formula	symmetry	theory	result
Pt3Ti5O	P6_3/mcm	r²SCAN	unscreened intraband plasma energy 2.73 eV; unscreened plasma energy (minimum over polarisation directions) 2.17 eV; ħω of the lowest plasmon 12.06 eV; negative of the ratio of the real to the imaginary part of the permittivity at 633 nm 0.02; solar absorptance at zero transmittance 43 %; fraction of daylight transmitted by a 10-nm-thick film 23 %
CaSn	I4/mmm	r²SCAN	N_3d(EF) of Ca in states/(eV·Ca atom) 0.22; N_5s(EF) of Sn in states/(eV·Sn atom) 0.042; N_5p(EF) of Sn in states/(eV·Sn atom) 0.39
Pt2PdRh	P4/mmm	r2SCAN + SOC	magnetocrystalline anisotropy constant 7.00 MJ/m³; magnetic anisotropy energy (MAE) 1.3 meV per magnetic atom; μ₀H_a 45 T; magnetic hardness parameter √(K/(μ₀M_s²)) 7.60; theoretical limit of the magnetic energy product (BH)_max 30 kJ/m³; spin part of the magnetisation 0.39 T
BaPdTeO6	P312	r²SCAN	ΔE(VB1–VB2) 0.21 eV
Co2SrSb2	I4/mmm	r²SCAN	g(EF) 0.45 per eV per atom
Ti2Sc	Cmcm	r²SCAN	magnetic moment 0.00 μB per atom
NbYB4	P6/mmm	r²SCAN	Y 4d electron count per atom (filled states) 2.2; centre of gravity of the occupied Y 4d states with respect to the Fermi energy -3.23 eV; Nb 4d electron count per atom (filled states) 4.0; centre of gravity of the occupied Nb 4d states with respect to the Fermi energy -4.15 eV; B 2p electron count per atom (filled states) 2.4; centre of gravity of the occupied B 2p states with respect to the Fermi energy -4.80 eV
BaZnSe2O6	P2_1/c	r²SCAN	me* (DOS) 4.4 m_0; Nc at 300 K 2.3e+20 cm^-3; energy offset of the second conduction band from the first 0.00 eV; effective hole mass 6.5 m_0; DOS effective mass m*_DOS (holes) 8.5 m_0; effective density of states at the valence band edge at 300 K 6.2e+20 cm^-3
C8H10N4O4	P-1	r2SCAN + SOC	spin splitting of the valence band 0.00 meV; spin-splitting parameter α of the valence band 0.00 eV Å; SOC-induced conduction-band spin splitting 0.00 meV; spin-splitting coefficient α for conduction electrons 0.00 eV Å
RuMoB	Pnma	r²SCAN	volume per atom 11.6 Å³ per atom
alpha-PtO2	P6_3mc	r2SCAN + SOC	spin splitting of the valence band 34 meV; SOC-induced conduction-band spin splitting 3 meV
TiZrN2	R-3m	r²SCAN	width of the energy range where the principal components of Re ε differ in sign 0.00 eV; absorptive part ε2 of the interband dielectric function averaged from 800 to 2500 nm 11
ScRbS2	R-3m	r2SCAN shifted to the HSE06 gap	long-wavelength refractive index 2.24; electronic contribution to the dielectric constant 5.01; real part of the complex refractive index at 589 nm 2.36; Δn(λ → ∞) 0.121; birefringence at 589 nm 0.161; Abbe no. 13
ReTb3B7	Cmcm	r²SCAN	stiffness matrix element C11 344 GPa; stiffness matrix element C12 89.2 GPa; stiffness matrix element C13 91.7 GPa; stiffness matrix element C22 322 GPa; stiffness matrix element C23 89.2 GPa; stiffness matrix element C33 373 GPa
Co19Pr5B6	P6/mmm	r²SCAN	total magnetic moment μ_tot excluding 4f electrons 18.81 μB per formula unit; magnetization μ₀M without 4f moments 0.58 T; percentage spin polarisation at EF without 4f moments -45
BaHTe	R3m	r2SCAN+rVV10	ab-plane hole mass 2.1 m_0; c-axis hole effective mass 0.31 m_0